Q: What does r²SCAN with semicore states give for an O atom (bonded to 3 In and 1 Ga at 1.95 to 2.32 Å) in amorphous In-Ga-Zn oxide (In:Ga:Zn = 2:3:1) (defect-free, quenched sample 4) (remark: such values missed their lab check; a learned potential made the glass; the sign means little, as η is near 1)?
A: The quadrupole coupling C_Q of ¹⁷O is 3.35 MHz.

Q: What does LAK on r²SCAN geometries give for an O atom (bonded to 2 Ga and 1 Zn; 3.64 Å from the defect) at an O vacancy with one H 2.2 Å away (charge -1; as H on metal; the missing O was bonded to 3 Ga; the metals nearest to the vacant site are Ga at 1.6 Å, Ga at 1.6 Å, Ga at 2.5 Å, Ga at 3.2 Å and Ga at 3.3 Å) in amorphous phase of In-Ga-Zn-O with 1:3:2 cation stoichiometry (remark: such values missed their lab check; a learned potential made the glass; metals trap two of the electrons, and in HSE06 such forms are almost never as stable as charge +1)?
A: The quadrupole coupling C_Q of ¹⁷O is 4.98 MHz.

Task: estimate the PBEsol ΔSCF on r²SCAN geometries result for a pair made of a C atom occupying an O lattice site and a Sr atom occupying a Hf lattice site in HfZrO4 (HZO) (Pc) (polar orthorhombic phase, Hf and Zr in alternate (001) planes, charge -2, on the O site with 2 Hf at 2.12 to 2.24 Å and 2 Zr at 2.15 to 2.26 Å, atom: Hf with 6 O at 2.03 to 2.27 Å and 1 C at 2.11 Å, 2.1 Å from the defect) (remark: such values missed their lab check, which had only other elements; the frozen core may make Hf's shifts 10 to 20% too large).
Answer: core-level Hf 4f binding-energy shift (relative to the perfect crystal) -1.12 eV

Q: What does r²SCAN give for an In atom (bonded to 5 O; to 6 O without the defect; 2.49 Å from the defect) at an O vacancy with one H 3.7 Å away (charge +1; as H on metal; the missing O was bonded to 3 In and 2 Zn; the metals nearest to the vacant site are Zn at 2.2 Å, In at 2.2 Å, In at 2.3 Å, In at 2.5 Å and Zn at 2.5 Å) in amorphous phase of In-Ga-Zn-O with 2:1:3 cation stoichiometry (remark: not checked against measurements; a learned potential made the glass; without the cell's charged background, about 0.2 eV higher per unit of positive charge; with the core hole its sign may differ)?
A: The initial-state In 1s binding-energy shift (relative to its element's mean in the defect-free film) is -0.01 eV and the initial-state In 1s binding-energy shift (relative to the same atom without the defect) is 0.33 eV.

Task: estimate the HSE06 on r²SCAN geometries result for a Ga atom (bonded to 4 O; 3.87 Å from the defect) at interstitial H (charge -1; as H on metal; nearest metals Zn at 1.7 Å, Zn at 1.7 Å, Ga at 3.1 Å, Ga at 3.2 Å and Ga at 3.4 Å) in amorphous Ga-Zn-O with Ga:Zn = 1:1 (remark: such values missed their lab check; a learned potential made the glass; usually not the lowest form at this charge).
Answer: quadrupole coupling C_Q of ⁷¹Ga -12.0 MHz

Task: estimate the rev-vdW-DF2 result for Al(CH3)(ads) on RuAl(110), mixed Al–Ru termination (1.01 nm² cell) (remark: lies above a mixture of thinner and denser layers in rev-vdW-DF2).
Answer: work function (2.0 per nm²) 4.62 eV, mean Bader charge per adsorbate (2.0 per nm²) 1.07 e, work function (3.9 per nm²) 4.56 eV, mean Bader charge per adsorbate (3.9 per nm²) 1.09 e, work function (5.9 per nm²) 4.62 eV and mean Bader charge per adsorbate (5.9 per nm²) 1.05 e

Task: estimate the LAK on r²SCAN geometries result for a Zn atom (bonded to 4 O at 1.95 to 2.02 Å) in amorphous In-Zn-O with In:Zn = 5:1 (defect-free, quenched sample 5) (remark: such values missed their lab check; a learned potential made the glass).
Answer: quadrupole coupling C_Q of ⁶⁷Zn 26.7 MHz

Q: What does r²SCAN-D4//ωB97X-D3(BJ) give for gaseous Rh(CH3O)2F4 (remark: the doublet is spin-contaminated, so the true gap may be twice this)?
A: The energy of the doublet relative to the quartet is 18.8 kJ/mol.

Task: estimate the r²SCAN+rVV10 result for the reaction Si-O + H2 → Si-H + H-O of one molecule with one Si-O bond in standard-density a-SiO2 network prepared by the bond-switch technique (at one 1.62 Å bond picked for a low transition state, with the attacked Si bonded to 4 O, and the leaving O to 2 Si at an angle of 122° to the bond, before the molecule comes) (remark: the glass is a bond-switching model).
Answer: Bader charge of the attacked Si 3.26 e and Bader charge of the leaving O -1.61 e

Task: estimate the r²SCAN-D4//ωB97X-D3(BJ) result for the gas-phase dissociative electron attachment e⁻ + As(iPr)3 → As(iPr)2⁻ + iPr (remark: not checked against measurements).
Answer: thermochemical threshold energy at 0 K 1.26 eV

Q: What does LC-ωPBE-D3(BJ)/SMD//B3LYP-D4 give for aqueous-phase Si–Cl scission of SiH3-Cl by HF (3 further explicit waters, etchant at 1 mol/L, associative path) (remark: this method missed its lab check; no saddle was found, so a constrained structure stands in for it)?
A: The Gibbs energy of the second transition state relative to the separated reactants (Si-Cl breaks, 25 °C) is 17.7 kJ/mol.

Q: What does r²SCAN give for As-substituted InSb (F-43m, 3.12% As occupancy on the Sb site, 4.5×10²⁰ cm⁻³) (periodic array of neutral dopants, at the undoped r2SCAN+rVV10 lattice, site symmetry -43m) (remark: not checked against measurements)?
A: The mean nearest-neighbor distance of As is 2.683 Å, the displacement of As from the lattice site is 0.00 Å and the mean nearest-neighbor distance of the replaced atom in the undoped host is 2.824 Å.

Q: What does PBEsol give for the band of the W-C stretch of CH bonded to two C and W (mixed with the skeletal bend at CH bonded to two C and three W; bend of CH bonded to two C and W; the higher in wavenumber of 2 such; one mode per cell) at the reacting site after the step RuCp2 → Ru(C5H5)* + C5H5* on bare W(110) (1.1 nm² cell) (remark: such values missed their lab check in r2SCAN+rVV10; the product may have lower forms)?
A: The harmonic wavenumber is 623 cm-1.

Task: estimate the HSE06 (partly with r²SCAN force constants) + T-matrix and Boltzmann transport result for an Au atom occupying a Hf lattice site in m-hafnium oxide (charge -3, Au relaxed off the site, like an interstitial beside a vacancy, no free-carrier scattering, 1e20 defects/cm³, axes a < b < c) (remark: the same calculation in r2SCAN missed its lab check on dopants that give free carriers; the defect's scattering is probably a little low; the host's anharmonic force constants fit less well than usual).
Answer: lattice thermal conductivity at 300 K (along a) 8.52 W/(m K), lattice thermal conductivity at 300 K (along b) 8.85 W/(m K) and lattice thermal conductivity at 300 K (perpendicular to a and b) 7.36 W/(m K)

Q: What does ωB97X-D3(BJ) give for the reactant complex of the gas-phase protolysis IrCl(CO)3 + (CH3)2NNH2 → Ir(CH3N(CH3)NH)(CO)3 + HCl (singlet)?
A: The H-Cl distance (bond that the reaction forms) is 2.41 Å and the H-Cl Mayer bond order (bond that the reaction forms) is 0.07.

Task: estimate the HSE06 on r²SCAN geometries result for an O atom (bonded to 3 In; to 3 In and 1 Zn without the defect; 1.77 Å from the defect) at an O vacancy (charge +2; the missing O was bonded to 3 In and 1 Zn; nearest metals Zn at 2.1 Å, In at 2.5 Å, In at 2.6 Å, In at 2.8 Å and Zn at 3.1 Å) in amorphous phase of In-Ga-Zn-O with 5:1:3 cation stoichiometry (remark: such values missed their lab check; a learned potential made the glass; includes a lasting rearrangement of the glass).
Answer: quadrupole coupling C_Q of ¹⁷O 5.07 MHz

Task: estimate the RPBE//r²SCAN+rVV10 result for the removal of one surface atom as H2O(g) on initially bare rutile SnO2(110), after adsorbing 7.0 HBr per nm² (1.29 nm² cell) (remark: not checked against measurements; a rebuilt layer, which a real surface needn't reach; an upper bound; sensitive to the slab's thickness).
Answer: removal energy (at the easiest site found, with any ligands taken from the surface) 0.23 eV

Task: estimate the r²SCAN result for P on Si's site next to a vacancy of C in 4H-SiC (P63mc) (on the quasi-cubic site of C and the quasi-cubic site of Si, net spin 1 μB at charge +2 and 0 μB at charge +1, in a metastable form at charge +1) (remark: such barriers missed their lab check, and real ones can be far lower).
Answer: classical capture barrier from the configuration-coordinate curves (electron capture at charge +2) 1.95 eV, Marcus capture barrier (electron capture at charge +2) 1.37 eV, classical capture barrier from the configuration-coordinate curves (hole capture at charge +1) 0.03 eV and Marcus capture barrier (hole capture at charge +1) 0.03 eV

Task: estimate the rev-vdW-DF2 result for a bilayer of PtSSe (S-Pt-Se from the bottom) sliding from AbC AcB to AbC BaC stacking (sites lettered from the bottom, anions in capitals) (remark: not checked against measurements; sensitive to the choice of valence shells).
Answer: interlayer binding energy (in AbC BaC stacking) 22.28 meV/Å², sliding barrier (out of AbC BaC stacking) 34.03 meV per unit cell, sliding barrier per area (out of AbC BaC stacking) 2.986 meV/Å², sliding barrier (out of AbC AcB stacking) 22.18 meV per unit cell and peak interlayer shear stress (out of AbC BaC stacking) 685 MPa

Q: What does r²SCAN with semicore states give for an O atom (bonded to 1 In and 3 Zn at 2.01 to 2.13 Å) in amorphous In-Zn-O with In:Zn = 1:2 (defect-free, quenched sample 7) (remark: such values missed their lab check; a learned potential made the glass)?
A: The quadrupole coupling C_Q of ¹⁷O is -1.59 MHz.

Task: estimate the optB86b-vdW on r²SCAN geometries result for Cr in solid solution in cubic ZrC (zirconium carbide) (Fm-3m) (rich limits set by the pure elements or spontaneous vacancies, ignoring other compounds) (remark: not checked against measurements).
Answer: equilibrium activation energy of diffusion as an interstitial, from its most stable site (Zr-rich) 4.54 eV and equilibrium activation energy of diffusion as an interstitial, from its most stable site (C-rich) 5.72 eV

Q: What does ωB97X-D3(BJ) give for the gas-phase conversion of Sc(OH)Br2 to Sc(OH)2Br via protonolysis by H2O with release of HBr?
A: The reaction entropy at 298 K and 1 bar is 2.9 J/(mol K) and the zero-point contribution to the reaction enthalpy is -9.4 kJ/mol.

Task: estimate the harmonic transition-state theory on r²SCAN+rVV10//rev-vdW-DF2 result for the reaction Ni(CH2CHCH2)(Cp)* → Ni(CH2CCH2)(Cp)* + H* on Si-terminated NiSi2(111) precovered with 2.6 N(CH3)2 per nm² (1.15 nm² cell) (remark: the same calculation in rev-vdW-DF2 missed its lab check on clean surfaces' barriers; may be too fast, as any rise to the separated fragments isn't counted).
Answer: log10 of the forward rate constant in s⁻¹ (200 °C) -3.9, log10 of the forward rate constant in s⁻¹ (300 °C) -0.8, log10 of the forward rate constant in s⁻¹ (400 °C) 1.5 and log10 of the reaction probability per collision from the gas (300 °C, if the layer doesn't block it) -7.1

Q: What does TASK give for oxygen interstitial near the heterointerface of an amorphous HfO2 film on amorphous SiO2 (6.0 Å into the amorphous HfO2 from interface 1, bonded to 2 O at charge +2, bonded to 3 Hf at charge -2) (remark: one site in one model; includes a wider rearrangement of the stack; the defect moves or rebonds away from this site; not converged with the cell's size; its depth differs with its charge; the same calculation in HSE06 missed its lab check)?
A: The transition level above valence band of amorphous HfO2 (0/-2) is 0.76 eV.

Task: estimate the HSE06 on r²SCAN+rVV10 geometries result for the polar Pca2₁ phase of ZrO2 with 12.5 cat.% La and 6.25 cat.% W (stress-free, one quasi-random Zr26La4W2O64 cell, uniform polarization reversal with oxygen crossing the cation planes, through Pbcm) (remark: not checked against measurements).
Answer: switching barrier 170.9 meV per formula unit

Task: estimate the result of a mean-field microkinetic model on RPBE//rev-vdW-DF2 (worse than guessing on published processes) for thermal ALD of MoSi2 on Si-terminated hexagonal MoSi2(10-11) from Mo(N(CH3)2)4, then SiH4 (doses: 10 Pa for 2 s then 100 Pa for 10 s, with 5 s purges) (remark: this model missed its lab check; growth from the precursor alone may be false; the model has no sink for the precursor's carbon, so any that stays limits growth; saturation is unsure, as dense layers rebuild the surface; no growth of MoSi2; that may be false, as this functional puts deposition too far uphill).
Answer: net Mo growth per cycle (100 °C) 0.00 atoms/nm², net Si growth per cycle (100 °C) 0.00 atoms/nm², net Mo growth per cycle (200 °C) 0.00 atoms/nm², net Si growth per cycle (200 °C) 0.00 atoms/nm², net Mo growth per cycle (300 °C) 0.00 atoms/nm² and net Si growth per cycle (300 °C) 0.00 atoms/nm²

Q: What does r²SCAN give for Ti replacing Ag at the coherent twin interface with (111) twin plane in cubic Ag (silver) (Fm-3m)?
A: The Bader charge of Ti (on the site nearest the fault plane) is 1.31 e, the distance from Ti to its nearest atom (on the site nearest the fault plane) is 2.889 Å, the Bader charge of Ti (far from the fault) is 1.31 e, the distance from Ti to its nearest atom (far from the fault) is 2.897 Å and the relaxation volume (far from the fault) is 0.3 Å³.

Q: What does r²SCAN give for an O atom (neighbours Zn at 2.03 Å (which has 3 O), In at 2.15 Å (5 O), Zn at 2.16 Å (4 O), In at 2.26 Å (5 O); 2.55 Å from the defect) at an O vacancy holding one H (charge -1; as H on metal; the missing O was bonded to 1 In and 3 Zn; nearest metals Zn at 1.7 Å, Zn at 1.9 Å, In at 2.0 Å, Zn at 2.1 Å and Zn at 3.3 Å) in amorphous phase of In-Ga-Zn-O with 3:1:2 cation stoichiometry (remark: not checked against measurements; a learned potential made the glass; it may ionize in a larger cell; metals trap two of the electrons, and in HSE06 such forms are almost never as stable as charge +1; without the cell's charged background, about 0.2 eV higher per unit of positive charge; with the core hole its sign may differ)?
A: The initial-state O 1s binding-energy shift (relative to its element's mean in the defect-free film) is 0.14 eV and the initial-state O 1s binding-energy shift (relative to the same atom without the defect) is 0.45 eV.

Q: What does rev-vdW-DF2//r²SCAN+rVV10 give for the etch reaction ScF3(s) + 2 THF(g) → ScF3(THF)2(g) of ScF3 (bulk) (Pm-3m) (remark: only r2SCAN+rVV10 has a lab check's verdict)?
A: The overall reaction energy per atom removed is 0.99 eV.

Q: What does HSE06 at r²SCAN's lattice give for a pair made of a Be atom occupying a Ga lattice site and a N-site vacancy in hexagonal gallium nitride (charge 0, C3v symmetry, local vibrational mode: the highest of 3, 2-fold degenerate) (remark: may lie within the host's longitudinal optical band)?
A: The harmonic wavenumber is 788 cm-1.

Q: What does RPBE//r²SCAN+rVV10 give for the reaction SiH3Cl(g) → SiH2Cl* + H* (dissociative adsorption; SiH2Cl goes to the Ge atom and H to the Sn atom) at the two atoms of one dimer (bare Ge and bare Sn) on otherwise H-covered Ge(001)-2×1 (2.56 nm² cell) (remark: r2SCAN+rVV10 missed its lab check on barriers)?
A: The activation barrier (from the adsorbed state) is 0.76 eV, the transition-state energy (relative to the separated reactants) is 0.93 eV, the reverse barrier is 1.50 eV and the overall barrier (largest rise from any state to a later one) is 0.93 eV.

Q: What does DD-PBE0 on HSE06 geometries give for a Zn atom occupying a Ti lattice site in anatase titanium dioxide (charge -1, spin 1/2, about C2v symmetry, nucleus: O with 2 Ti at 2.07 Å and 1 Zn at 2.21 Å, with the most spin) (remark: this charge is never the stable one)?
A: The isotropic ¹⁷O hyperfine coupling a is -42.5 MHz, the axial ¹⁷O hyperfine coupling b (A∥ = a + 2b) is -127 MHz, the quadrupole coupling eQVzz/h of ¹⁷O is -13.9 MHz and the net spin on the atom (in its Voronoi cell) is 0.867 electrons.